Computed values

rhombohedral In2B3N3P2 (R3m, no. 160) / r2SCAN+rVV10 / cell length a 2.925 angstrom / unit-cell parameter c 48.18 angstrom / density 5.109 g/cm³ / average nearest-neighbour interatomic distance 1.819 angstrom
monoclinic BaLaNiSbO6 (Cm, no. 8) / SOGGA11 / magnetic moment 0.20 μB per atom
HgZn3S2Se2 (R3m), +2% biaxial strain in the (0001) plane / DFT-PBEsol / calculated energy band gap 0.16 eV
trigonal Lu3PBi2 (P-3m1, no. 164), under biaxial strain of -2.25% in the (0001) plane / DFT-HSE06 / calculated energy band gap 0.00 eV
tetragonal CuGa2PS2 (I-4m2, no. 119) / sX-LDA / effective mass of electrons 0.18 mₑ
CoAgSn6 (R-3) / BEEF-vdW / DOS near E_F (about ±0.2 eV) 0.508 states/eV per atom
orthorhombic Fe7Mn (Pmmm, no. 47) / PBEsol+SOC / magnetic moment 2.15 μB per atom
Cu2SiTe3 (Cc) / r2SCANh / calculated energy band gap 1.01 eV